| Compound | Space group | Case | Method | Remark | Surface energy σ [J/m²] | experiment |
|---|---|---|---|---|---|---|
| tetragonal YRh<sub>2</sub>Zn<sub>2</sub> (100) surface | P4/mbm, tetragonal | film 14.4 angstroms in thickness | HSE12 | doubtful: it includes the strain energy of another functional's geometry | 1.77 | - |
| BaZnTiSe4 | P4/nbm | (101) surface, 9.6 Å film | GGA-PBEsol | - | 0.46 | - |
| tetragonal RhCo<sub>2</sub> (100) surface | P4/nmm, tetragonal | film 3.9 angstroms in thickness | PET-OMat-S (machine-learned potential) | - | 2.38 | - |
| hexagonal Ta<sub>2</sub>RuAl<sub>3</sub> (10-10) surface | P6<sub>3</sub>/mmc, hexagonal | film 13.3 angstroms in thickness | HSEsol+SOC | doubtful: it includes the strain energy of another functional's geometry | 2.13 | - |
| monoclinic AuAsTe (001) surface | P2<sub>1</sub>/c, monoclinic | film 12.9 angstroms in thickness | DFT-LDA | doubtful: it includes the strain energy of another functional's geometry | 0.64 | - |
| Cd4ZnS4Se | R3m | (11-20) surface, 4.1 Å film | r2SCAN+D4 | - | 0.47 | - |
| monoclinic Mg<sub>2</sub>CdZnO<sub>4</sub> (010) surface | Cm, monoclinic | film 6.7 angstroms in thickness | DFT-LDA | doubtful: it includes the strain energy of another functional's geometry | 1.38 | - |
| orthorhombic Sc<sub>2</sub>Pt<sub>5</sub>Zn (100) surface | Pbam, orthorhombic | film 8.3 angstroms in thickness | WC | doubtful: it includes the strain energy of another functional's geometry | 2.35 | - |
| Sn2HgBi2 | P-1 | (001) surface, 5.7 Å film | optB86b-vdW | doubtful: it includes the strain energy of another functional's geometry | 0.70 | - |
| beta-molybdenum digermanide (100) surface | I4/mmm, tetragonal | film 4.9 angstroms in thickness | HSE | doubtful: it includes the strain energy of another functional's geometry | 1.96 | - |
| 4H-silver (10-11) surface | - | film 11.4 angstroms in thickness | SCC-DFTB (tight binding) | - | 1.16 | Ag (Fm-3m): mean surface energy = 1.1 J/m² (solid-vapour, at the melting point) |
| monoclinic La<sub>2</sub>PtSi<sub>2</sub> (010) surface | C2/m, monoclinic | film 8.6 angstroms in thickness | SevenNet-0 (machine-learned potential) | - | 0.92 | - |
| rhombohedral Mn<sub>3</sub>Fe<sub>2</sub>Co<sub>2</sub> (11-20) surface | R-3m, rhombohedral | film 3.6 angstroms in thickness | GGA-PBEsol | doubtful | 3.13 | - |
| CaRu2GeAs | I4mm | (100) surface, 4.2 Å film | GGA-PBEsol | - | 1.72 | - |
| tetragonal ordered RbCl<sub>0.8</sub>I<sub>0.2</sub> (110) surface | I4/mmm, tetragonal | film 10.1 angstroms in thickness | r2SCAN+rVV10 | doubtful: it includes the strain energy of another functional's geometry | 0.14 | - |
| rhombohedral Ba<sub>4</sub>Zn<sub>2</sub>In (10-11) surface | R-3m, rhombohedral | film 4.9 angstroms in thickness | BEEF-vdW | doubtful: it includes the strain energy of another functional's geometry | 0.39 | - |
| tetragonal ordered In<sub>0.2</sub>Al<sub>0.8</sub>N (100) surface | I-4, tetragonal | film 3.5 angstroms in thickness | DFT-LDA | doubtful: it includes the strain energy of another functional's geometry | 3.44 | - |
| Ba2PtAs2 | C2/m | (010) surface, 8.5 Å film | HSE | doubtful: it includes the strain energy of another functional's geometry | 0.68 | - |
| tetragonal SrCoZnP (101) surface | P4/nmm, tetragonal | film 7.0 angstroms in thickness | GGA-PBEsol | - | 0.76 | - |
| cubic MnRhNiGa (110) surface | F-43m, cubic | film 6.2 angstroms in thickness | r2SCAN+rVV10 | doubtful: it includes the strain energy of another functional's geometry | 2.10 | - |
| hexagonal ScNi<sub>3</sub>Ga<sub>2</sub> (10-10) surface | P6<sub>3</sub>/mmc, hexagonal | film 7.0 angstroms in thickness | SCAN+rVV10 | doubtful: it includes the strain energy of another functional's geometry | 2.27 | - |
| monoclinic La<sub>6</sub>PSb<sub>5</sub> (010) surface | C2/m, monoclinic | film 6.8 angstroms in thickness | GGA-PBEsol | - | 1.04 | - |
| half-Heusler HfRuSb (110) surface | - | film 17.7 angstroms in thickness | GGA-PBEsol | - | 1.62 | - |
| La2Ag2O5 | C2/m | (100) surface, 12.3 Å film | AM05 | - | 0.58 | - |